Calculated properties

Y2AgSe (001) (Cmcm, orthorhombic), t_film = 4.1 Å by HISS (remark: doubtful: it includes the strain energy of another functional's geometry) → surface energy σ 1.0 J m⁻²
MgTiAu4 (110) (P4/mmm, tetragonal), t_film = 9.6 Å by SevenNet-l3i5 (machine-learned potential) → surface energy σ 0.6 J m⁻²
Mn3Co7 (101) (P4/mmm, tetragonal), t_film = 4.8 Å by PBEsol (remark: not the ground state; doubtful) → surface energy σ 3.1 J m⁻²
ScFeAl2 (P4/mmm), (110) surface, 8.3 Å film by r²SCAN+rVV10 → surface energy σ 1.7 J m⁻²
Pd3CuGa2 (P4/mmm), (110) surface, 8.9 Å film by HSE06 (remark: doubtful: it includes the strain energy of another functional's geometry) → surface energy σ 1.0 J m⁻²
Mg2ScZn (P4mm), (110) surface, 17.8 Å film by r²SCAN-L (remark: doubtful: it includes the strain energy of another functional's geometry) → surface energy σ 0.9 J m⁻²
KRhSe2 (10-10) (P-3m1, trigonal), t_film = 9.9 Å by r²SCAN+rVV10 → surface energy σ 0.7 J m⁻²
CsSbF4 (100) (C2, monoclinic), t_film = 15.1 Å by LDA → surface energy σ 0.2 J m⁻²
Zr2NbAg (P4/mmm), (110) surface, 4.8 Å film by LDA (remark: doubtful: it includes the strain energy of another functional's geometry) → surface energy σ 1.9 J m⁻²
Ga4N3As (010) (Cm, monoclinic), t_film = 6.7 Å by PET-MAD-S 1.6 (machine-learned potential) → surface energy σ 0.7 J m⁻²
ScPtPdIn (110) (F-43m, cubic), t_film = 4.6 Å by BLYP (remark: doubtful: it includes the strain energy of another functional's geometry) → surface energy σ 0.7 J m⁻²
NiAuSn2 (010) (Pmmn, orthorhombic), t_film = 9.0 Å by PBEsol → surface energy σ 0.8 J m⁻²